Computed values

[r2SCAN+rVV10] C14H13CuN2O6P (space group P-1): ΔE_f = -0.45 eV/atom
[DFT (r2SCAN)] orthorhombic As2CaLi4P2Yb2 (space group Immm): ΔE_f = -1.12 eV/atom
[r2SCAN+U+rVV10] KLiMoCl6 (space group Cc): ΔE_f = -1.56 eV/atom
[DFT (r2SCAN)] tetragonal Au3La2RhSn4 (space group P-4m2): ΔE_f = -0.67 eV/atom
[r2SCAN+rVV10] monoclinic Cl7CsSc2 (space group P2_1/m): ΔE_f = -2.51 eV/atom
[r2SCAN+U] monoclinic BiFe2GaO6 (space group C2/c): ΔE_f = -1.63 eV/atom
[DFT (r2SCAN)] tetragonal MnRu4Sc3 (space group P4/mmm): ΔE_f = -0.42 eV/atom
[DFT (r2SCAN)] monoclinic NbO4Pu (space group C2/c): ΔE_f = -3.27 eV/atom
[DFT (r2SCAN)] tetragonal Fe2La3N3P2 (space group I4/mmm): ΔE_f = -1.26 eV/atom
[DFT (r2SCAN)] Na2Mg3F8 (space group C2/m): ΔE_f = -3.55 eV/atom
[r2SCAN+rVV10] C9H24CoNP2S (space group P-1): ΔE_f = -0.16 eV/atom
[DFT (r2SCAN)] tetragonal Cu2F9MgTl3 (space group P4/mmm): ΔE_f = -2.27 eV/atom
[DFT (r2SCAN)] monoclinic O8Te2TlY (space group C2/c): ΔE_f = -1.67 eV/atom
[r2SCAN+rVV10] monoclinic C8H8Cl2O6 (space group P2_1/c): ΔE_f = -0.64 eV/atom
[r2SCAN+rVV10] monoclinic Ce2K3S6Sr (space group C2/m): ΔE_f = -2.07 eV/atom
[DFT (r2SCAN)] monoclinic PdRhSr4 (space group C2/c): ΔE_f = -0.29 eV/atom
[r2SCAN+U] trigonal BFeH2O6P (space group P3_221): ΔE_f = -2.03 eV/atom
[r2SCAN+rVV10] hexagonal S2V (space group P6_3mc): ΔE_f = -1.03 eV/atom
[DFT (r2SCAN)] YMg3Rh (space group P21/m): ΔE_f = -0.38 eV/atom
[r2SCAN+U] monoclinic CoCrLa2O6 (space group P2_1/c): ΔE_f = -2.87 eV/atom
[DFT (r2SCAN)] tetragonal MnPd3 (space group I4/mmm): ΔE_f = -0.35 eV/atom
[DFT (r2SCAN)] hexagonal In2IrZn (space group P6_3/mmc): ΔE_f = -0.24 eV/atom
[DFT (r2SCAN)] cubic Ru2SiV (space group Fm-3m): ΔE_f = -0.64 eV/atom
[r2SCAN+U] monoclinic Cs2Cu2K4O5 (space group C2): ΔE_f = -1.21 eV/atom
[DFT (r2SCAN)] rhombohedral BiCaGa2O6 (space group R3): ΔE_f = -1.99 eV/atom
[r2SCAN+rVV10] C4N4S3 (space group Pbcn): ΔE_f = 0.55 eV/atom
[DFT (r2SCAN)] AgZn3Ga4 (space group C2/m): ΔE_f = 0.09 eV/atom
[DFT (r2SCAN)] orthorhombic CCo2GeY2 (space group Immm): ΔE_f = -0.48 eV/atom
[DFT (r2SCAN)] tetragonal Ge4Ir3La2Ru (space group P-4m2): ΔE_f = -0.83 eV/atom
[r2SCAN+U+rVV10] TlWBr3Cl3 (space group Cm): ΔE_f = -0.81 eV/atom
[DFT (r2SCAN)] rhombohedral Ca4N8TaZr3 (space group R-3m): ΔE_f = -1.70 eV/atom
[r2SCAN+rVV10] tetragonal Bi2CLa2Sc2 (space group I4/mmm): ΔE_f = -1.00 eV/atom